Calculated properties

* La2YGaN (P4/mmm), neutral Y_i defect, 30 atoms per supercell: v2-sregTM density of states within about 0.4 eV of the Fermi level 0.539 states/eV per atom
* FePt3 (P4/mmm), Sn substituting for Fe, 1 in 8: DFT-PBEsol density of states within about 0.4 eV of the Fermi level 0.885 states/eV per atom, spin polarisation near the Fermi level -3.82 %, net spin moment of the cell 4.683 μB, largest spin moment on one atom 3.327 μB
* Ca3InO (Pm-3m), neutral V_O defect, 35 atoms per supercell: DFT-PBEsol density of states within about 0.4 eV of the Fermi level 0.606 states/eV per atom
* Sc6As4SeS (C2): r²SCAN+rVV10 density of states within about 0.4 eV of the Fermi level 0.325 states/eV per atom
* CuMnZrS4 (Imma), N substituting for S (next to 1 Cu, 1 Mn and 2 Zr), 1 in 16: DFT-PBEsol density of states within about 0.4 eV of the Fermi level 0.360 states/eV per atom, spin polarisation near the Fermi level -28.46 %, net spin moment of the cell 9.758 μB, largest spin moment on one atom 2.703 μB
* famatinite (Cu3SbS4), In_Sb defect, site fraction 1/4: DFT-PBEsol density of states within about 0.4 eV of the Fermi level 0.410 states/eV per atom
* Pt3In4 (R-3m), Ga_In defect (7-fold site), site fraction 1/16: OFR2 density of states within about 0.4 eV of the Fermi level 0.408 states/eV per atom
* beta-Cr2N (P-31m), As substituting for N (site 1 of 2), 11.1% As: r²SCAN+rVV10 density of states within about 0.4 eV of the Fermi level 0.849 states/eV per atom
* ScPdZn4 (F-43m), neutral V_Sc defect, 24 atoms per supercell: DFT-PBEsol (remark: doubtful) density of states within about 0.4 eV of the Fermi level 0.451 states/eV per atom
* Ta2NbMoCo12 (C2), neutral V_Ta defect, 32 atoms per supercell: DFT-PBEsol density of states within about 0.4 eV of the Fermi level 1.175 states/eV per atom, spin polarisation near the Fermi level -28.14 %, net spin moment of the cell 15.77 μB, largest spin moment on one atom 1.198 μB
* Co2ZrSi2 (I4/mmm), Bi_Zr defect, site fraction 1/5: DFT-r2SCAN density of states within about 0.4 eV of the Fermi level 0.532 states/eV per atom
* L12 Ni3Ge (Pm-3m), As_Ge defect, 25% As doping: DFT (LDA) (remark: doubtful: the average over energy may be far from the value at the Fermi level itself, and can even change the other way) density of states within about 0.4 eV of the Fermi level 0.567 states/eV per atom
* Y5AgZn2 (Fmmm): r²SCAN+SOC density of states within about 0.4 eV of the Fermi level 1.041 states/eV per atom
* Cu3AsSe4 (I-42m), Mg_As defect, site fraction 1/4: optB88-vdW density of states within about 0.4 eV of the Fermi level 0.506 states/eV per atom
* Mn3Fe5Co (Imm2): DFT-PBEsol density of states within about 0.4 eV of the Fermi level 1.239 states/eV per atom, spin polarisation near the Fermi level 34.32 %, largest spin moment on one atom 2.035 μB
* TiVPt3Si5 (P3m1), Ag_Pt defect (site 3 of 3), site fraction 1/9: DFT-PBEsol density of states within about 0.4 eV of the Fermi level 0.632 states/eV per atom, spin polarisation near the Fermi level 2.99 %, largest spin moment on one atom 0.145 μB
* FeCo3Ni3 (P63/m): DFT-PBEsol density of states within about 0.4 eV of the Fermi level 0.796 states/eV per atom, spin polarisation near the Fermi level -46.80 %, largest spin moment on one atom 2.641 μB
* Ti2Sn3Se10 (P-1): DFT (LDA) density of states within about 0.4 eV of the Fermi level 0.418 states/eV per atom
* Nb2Pd (P4/nmm), Ta substituting for Nb (next to 13 Nb and 1 Pd), 1 in 16: DFT-PBEsol density of states within about 0.4 eV of the Fermi level 0.825 states/eV per atom
* TaNb5B8 (C2): DFT-HSE06 density of states within about 0.4 eV of the Fermi level 0.243 states/eV per atom, energy of mixing from Ta3B4 and Nb3B4 in the Immm structure -4.300 meV/atom
* Zr2Si (dizirconium silicide) (I4/mcm): DFT-HSE06 density of states within about 0.4 eV of the Fermi level 0.379 states/eV per atom
* NbWS3Se (Pm): TASK density of states within about 0.4 eV of the Fermi level 0.364 states/eV per atom
* Ta7Mo (P2/m): DFT-r2SCAN density of states within about 0.4 eV of the Fermi level 1.141 states/eV per atom
* ordered AlAs0.5Sb0.5 (Cm), P_Sb defect (site 2 of 3), site fraction 1/8: DFT-r2SCAN density of states within about 0.4 eV of the Fermi level 0.260 states/eV per atom